r2SCAN gives manganese platinum arsenide (Mn3PtAs) (P-4m2) a formation energy of -0.1 eV per atom.

optB88-vdW gives CuIrS4Si (Imma) (remark: doubtful) a hole mass (harmonic mean over directions) of 0.986 m_e.

PBEsol gives Cs2LiAlCl6 (P-3m1) a formation energy of -1.9 eV per atom.

r2SCAN gives copper tin arsenide (CuSnAs) (P63mc) a density of states within about 0.2 eV of the Fermi level of 0.340 states/eV per atom.

LDA predicts that Cu2PbSe2Te (Imm2) has a density of states within about 0.2 eV of the Fermi level of 0.612 states/eV per atom.

OFR2 gives intermetallic NbV2Au3 (P4/mmm) (remark: doubtful: it includes the strain energy of another functional's geometry) a formation energy of 0.0 eV per atom.

HSE06 predicts that Nb2TaMo3 (P4mm) has a bulk modulus of 234 GPa.

r2SCAN gives CdSc4Zr (P4/mmm) a volume of 24 Å³ per atom.

rMS-RPBEl gives intermetallic MgSc4Zr (P4/mmm) a density of states within about 0.2 eV of the Fermi level of 1.440 states/eV per atom.

HSE06 gives wurtzite beryllium sulphide a theoretical band gap of 4.6 eV. Experiment gives BeS (F-43m) a band gap of 5.5 eV.

PET-OMAD-S (machine-learned potential) gives ordered In0.25Ga0.5Al0.25P0.75Sb0.25 (Cm) a formation energy of -0.3 eV per atom.

r2SCAN predicts that indium telluride (In2Te) (R-3m) (at p = 6 GPa) has a density of states within about 0.2 eV of the Fermi level of 0.306 states/eV per atom.